At the HISS level, the carbon–hydrogen complex (C_O–H_i) in beta-gallium oxide (C2/m) (oxygen site having 3 gallium neighbours, mean distance 1.91 Å, excess of spin-up over spin-down worth 1 μB at charge +2 and 0 μB at charge +1, charge +1 relaxed to a metastable form) (remark: it has rearranged away from the named sites; one charge is never the lowest (negative U); the host also self-traps holes; such barriers missed their lab check, and real ones can be far lower) shows a classical capture barrier from the configuration-coordinate curves (hole capture at charge +1) of 0.36 eV and a Marcus capture barrier (hole capture at charge +1) of 0.06 eV. At the r2SCAN level, a boron dopant on a germanium site (BGe) in quartz-type germanium dioxide (overall spin moment 2 μB when the defect charge is +1, 1 μB when it is 0, metastable arrangement when it is 0) (remark: the same atoms are lower as another defect; from an extrapolated curve; such barriers missed their lab check, and real ones can be far lower) shows a classical capture barrier from the configuration-coordinate curves (hole capture at charge 0) of 0.20 eV and a Marcus capture barrier (hole capture at charge 0) of 0.20 eV. At the r2SCAN level, the aluminum–vacancy complex (AlSi–VC) in 4H-silicon carbide (hk configuration, C(h) and Si(k) sites, total magnetic moment 1 μ_B for q = 0 and 0 μ_B for q = -1) (remark: the spin is unsure; from an extrapolated curve; such barriers missed their lab check, and real ones can be far lower) shows a classical capture barrier from the configuration-coordinate curves (hole capture at charge -1) of 1.34 eV. According to DD-r2SCAN, the magnesium–vacancy complex (MgZn–VZn) in IGZO (P2/m) (cation-ordered structure, total magnetic moment 1 μB for q = -1 and 0 μB for q = -2) (remark: one charge is never the lowest (negative U); the carrier changes its orbital on the way; from an extrapolated curve; such barriers missed their lab check, and real ones can be far lower) has a classical capture barrier from the configuration-coordinate curves (hole capture at charge -2) of 0.08 eV. At the HISS level, a chromium dopant on a titanium site (CrTi) in antiferrodistortive strontium titanate (μ_tot(q = +2) = 0 μB, μ_tot(q = +1) = 1 μB) (remark: the same atoms are lower as another defect; depends on the cell's size; may include a distortion of the host itself; such barriers missed their lab check, and real ones can be far lower) shows a classical capture barrier from the configuration-coordinate curves (electron capture at charge +2) of 1.48 eV, a Marcus capture barrier (electron capture at charge +2) of 1.41 eV, a classical capture barrier from the configuration-coordinate curves (hole capture at charge +1) of 0.08 eV and a Marcus capture barrier (hole capture at charge +1) of 0.08 eV. At the HSE06 level, the lithium–magnesium complex (LiGa–MgGa) in gallium nitride (μ_tot(q = -1) = 2 μB, μ_tot(q = -2) = 1 μB) (remark: the pair isn't bound at some charges; from an extrapolated curve; such barriers missed their lab check, and real ones can be far lower) shows a classical capture barrier from the configuration-coordinate curves (electron capture at charge -1) of 0.67 eV, a Marcus capture barrier (electron capture at charge -1) of 0.94 eV, a classical capture barrier from the configuration-coordinate curves (hole capture at charge -2) of 0.12 eV and a Marcus capture barrier (hole capture at charge -2) of 0.04 eV. According to HSE06, a chromium dopant on a titanium site (CrTi) in anatase titanium dioxide (μ_tot(q = +1) = 1 μB, μ_tot(q = 0) = 2 μB) (remark: the host also self-traps holes; such barriers missed their lab check, and real ones can be far lower) has a classical capture barrier from the configuration-coordinate curves (hole capture at charge 0) of 0.02 eV and a Marcus capture barrier (hole capture at charge 0) of 0.00 eV. According to HISS, the vacancy–hydrogen complex (Vac_O–H_i) in monoclinic hafnium oxide (P21/c) (oxygen site having 3 hafnium neighbours, mean distance 2.08 Å, excess of spin-up over spin-down worth 1 μB at charge +2 and 0 μB at charge +1, charge +1 relaxed to a metastable form) (remark: one charge is never the lowest (negative U); the pair isn't bound at some charges; such barriers missed their lab check, and real ones can be far lower) has a classical capture barrier from the configuration-coordinate curves (electron capture at charge +2) of 0.22 eV and a Marcus capture barrier (electron capture at charge +2) of 0.16 eV. At the HSE06 level, C on O's site in bixbyite In2O3 (Ia-3) (net spin 0 μB at charge +6 and 1 μB at charge +5) (remark: it has rearranged away from the named sites; one charge is never the lowest (negative U); an unsure charge correction; from an extrapolated curve; such barriers missed their lab check, and real ones can be far lower) shows a classical capture barrier from the configuration-coordinate curves (electron capture at charge +6) of 0.22 eV and a Marcus capture barrier (electron capture at charge +6) of 0.16 eV. According to r2SCAN, Au on Zn's site in wurtzite ZnO (P63mc) (net spin 1 μB at charge 0 and 0 μB at charge -1) (remark: from an extrapolated curve; such barriers missed their lab check, and real ones can be far lower) has a classical capture barrier from the configuration-coordinate curves (hole capture at charge -1) of 0.03 eV. According to DD-r2SCAN, an arsenic dopant on an oxygen site (AsO) in sapphire (alumina) (overall spin moment 0 μB when the defect charge is +3, 1 μB when it is +2, metastable arrangement when it is +2) (remark: it has rearranged away from the named sites; one charge is never the lowest (negative U); from an extrapolated curve; such barriers missed their lab check, and real ones can be far lower) has a classical capture barrier from the configuration-coordinate curves (electron capture at charge +3) of 1.27 eV. According to r2SCAN, an arsenic dopant on an oxygen site (AsO) in monoclinic zirconia (P21/c) (O site with Zr coordination number 4 and average bond distance 2.21 Å, supercell moment 1 μB for charge +4, 0 μB for charge +3) (remark: it has rearranged away from the named sites; one charge is never the lowest (negative U); the host also self-traps holes; such barriers missed their lab check, and real ones can be far lower) has a classical capture barrier from the configuration-coordinate curves (hole capture at charge +3) of 0.01 eV and a Marcus capture barrier (hole capture at charge +3) of 0.01 eV.